We ran r2SCAN meta-GGA on a 2D sheet of GeTe and found that its ionization potential is 4.01 eV.
When neutral antisite Sn on the Au sublattice (Sn_Au) in epsilon-AuSn₂ (Sn-rich limit, 24-atom supercell) is calculated with LAK (remark: doubtful: it includes the strain energy of another functional's geometry), the formation energy is 2.10 eV.
We ran r2SCAN meta-GGA on BiSbSe₃ in R3m and found that its computed smallest direct gap is 0.370 eV.
When Sc2AlN3 in Immm is calculated with DFT (PBE), the computed smallest direct gap is 1.658 eV.
We ran DFT (PBEsol) on the (110) Pb₃SeTe₂ surface in I4/mmm (12.7 Å thick film) and found that its electron affinity is 3.69 eV.
We ran MACE-MPA-0 (machine-learned potential) on a neutral C vacancy (V_C) in TiNbCN in R3m (28-atom simulation cell, with respect to the elemental phases) and found that its formation energy is 0.80 eV.
We ran PBE+D3(BJ) on NbS2Br2 in C2/m and found that its mean electronic relative permittivity is 5.996 and its long-wavelength refractive index (mean over directions) is 2.449.
When Rb₂CdI₄ in I4/mmm is calculated with PBE+D3(BJ), the volume is 45.0 Å³/atom.
We ran PBE+D3(BJ) on a 2D sheet of ZrPI in P3m1 (1L) and found that its mean distance to the nearest neighbour is 2.700 Å, its height between the outermost atoms is 3.283 Å and its lattice constant a is 3.854 Å.
When alpha-PbO2-type GeO₂ is calculated with MACE-MPA-0 (machine-learned potential), the formation energy is -1.75 eV/atom. Measurements on GeO2 (phase not stated) find a formation enthalpy of -580 kJ/mol (298 K).
We ran HSE03 on a sheet of Nb2W2Te3Se5 (remark: doubtful: the step to a band edge, which was taken from another method's bands, may not hold here) and found that its ionization potential is 5.47 eV.
When SnSiO₄ in C2 is calculated with HSE06 hybrid DFT, the computed band gap is 4.31 eV.
When a C-on-As substitution (C_As) in zincblende GaAs in F4̄3m (1/16 substitution) is calculated with DFT (PBEsol) (remark: doubtful), the substitution energy is 2.46 eV.
When the (101̄0) ScAlN₂ surface in R3̄m (3.5 Å thick film) is calculated with DFT (PBE), the electron affinity is 2.72 eV.
We ran DFT (PBE) on Ta₂AsP in Imm2 and found that its lattice constant a is 3.380 Å, its lattice constant b is 3.421 Å, its lattice constant c is 11.60 Å, its density is 11.58 g/cm³, its mean distance to the nearest neighbour is 2.561 Å and its shortest distance between two atoms is 2.532 Å.
We ran DFT (PBE) on the (001) W surface in Pm3̄n (8.2 Å thick film) and found that its work function is 3.92 eV. Experiment gives W (Im-3m) a work function of 4.52 eV (single crystal, (001) face, Richardson plot, extrapolated to 0 K, thermionic emission).